Task: estimate the r2SCAN+rVV10 result for Bi3InSe6 (space group P21/m).
Answer: electron effective mass along [010] 0.20 m_0, effective mass of electrons at an angle of 12° to [10−1] 0.39 m_0 and effective mass of electrons at an angle of 12° to [101] 0.53 m_0

Task: estimate the r²SCAN result for Ba2ThF8 (space group #139).
Answer: in-plane (ab) electron effective mass 0.79 m_0 and electron effective mass along the c axis 0.70 m_0

Q: What does r2SCAN+rVV10 give for C16H8F2N2O2 (space group #14)?
A: The electron effective mass along [010] is 2.6 m_0 and the me* along a is 16 m_0.

Task: estimate the r2SCAN+rVV10 result for KBaAsS4 (space group #11).
Answer: electron effective mass along [010] 0.50 m_0, effective mass of electrons at an angle of 3° to [10−1] 1.2 m_0 and effective mass of electrons at an angle of 20° to [101] 2.7 m_0

Q: What does r²SCAN give for Rb2NaHgF6 (space group #87)?
A: The in-plane (ab) electron effective mass is 3.1 m_0 and the electron effective mass along the c axis is 4.2 m_0.

Q: What does r²SCAN give for Ca4H6O (space group #137)?
A: The in-plane (ab) electron effective mass is 1.8 m_0 and the electron effective mass along the c axis is 1.2 m_0.

Q: What does r²SCAN give for Bi2InRhO6 (space group #14)?
A: The me* (6° from [001]) is 0.62 m_0, the electron effective mass along [010] is 0.71 m_0 and the electron effective mass at 6° from the normal to the bc plane is 1.7 m_0.

Task: estimate the r2SCAN+rVV10 result for Cs2AgNdI6 (space group #164).
Answer: in-plane (ab) electron effective mass 0.56 m_0 and electron effective mass along the c axis 8.9 m_0